Calculated properties

| Formula | Symmetry | System | Theory | Remark | Result |
|---|---|---|---|---|---|
| B19 MoIr | Pmma | neutral Mo vacancy, Mo-rich | DFT (r2SCAN) | - | ΔEf without atomic relaxation 3.57 eV; variation of the total magnetic moment 0.0 μB |
| Na₂O₇Sb₄ | C2/c, No. 15 | fluorine incorporated on the oxygen sublattice, site 8f at 0.14 0.14 0.49 | r²SCAN with HSE06 band edges | - | (+1/−1) defect level above the top of the valence band 2.90 eV; (+1/−1) defect level below the bottom of the conduction band 1.14 eV |
| rubidium copper trichloride(001) surface | C2/c, No. 15 | outermost layer Cl, subsurface Rb, from the bulk band edges | DFT (r2SCAN) | - | IP 6.1 eV |
| lithium niobate-type magnesium titanate | - | hydrogen interstitial | r²SCAN with HSE06 band edges | - | (+1/0) defect level above the top of the valence band 4.21 eV; donor ionization energy (+1/0) 0.90 eV |
| L12 GeNi₃ | - | isolated Ga solute atom | DFT (r2SCAN) | it replaces Ge; with a chemical potential of -0.98 eV for the replaced atom | heat of solution ΔH_sol from the pure element -1.15 eV |
| TiBi2 | Fddd | dilute Si solute | DFT (r2SCAN) | it replaces Bi; with a chemical potential of 0.0 eV for the replaced atom | heat of solution ΔH_sol from the pure element 0.56 eV |
| trigonal antimony triiodide | - | antimony self-interstitial | DD-RSH-CAM | further charges may be stable | (+3/−1) defect level above the top of the valence band 1.34 eV; (+3/−1) defect level below the bottom of the conduction band 1.59 eV |
| norsethite barium magnesium carbonate(10-14) surface | R-3m, No. 166 | outermost layer O, subsurface 2 O, from the bulk band edges | hybrid DFT (HSE06) | - | CBM depth below vacuum 1.0 eV |
| AlCuSe₄Zn₂(110) surface | I-42m, No. 121 | outermost layer Zn₂Se₂, subsurface CuAlSe₂, from the bulk band edges | DFT (r2SCAN) | - | CBM depth below vacuum 4.0 eV |
| zinc telluride | F-43m, No. 216 | terbium incorporated on the zinc sublattice | hybrid DFT (HSE06) | 4f levels left out | (+1/−1) defect level above the top of the valence band 2.17 eV; (+1/−1) defect level below the bottom of the conduction band 0.15 eV |
| feldspar-type Ga₂O₈Si₂Sr | - | lithium incorporated on the strontium sublattice | r²SCAN with HSE06 band edges | further charges may be stable | zero-phonon energy for electron capture at a centre of charge 0 4.03 eV; relaxation energy E_rel (electron capture, initial charge 0) 1.58 eV; average vibrational quantum for electron capture by a centre of charge 0 70 meV; classical electron capture barrier for charge state 0 0.94 eV; photoluminescence peak energy for radiative recombination of a conduction-band electron with the defect in charge state 0 2.45 eV; emission FWHM at 300 K for electron capture in charge state 0 0.84 eV |
| NiPtTe₂ | R3m, No. 160 | - | r²SCAN+rVV10 | - | lattice strain on going from bulk to free-standing monolayer -1.6 %; interlayer spacing in the crystal 6.56 angstrom; shortest interlayer contact distance d_min 3.62 angstrom |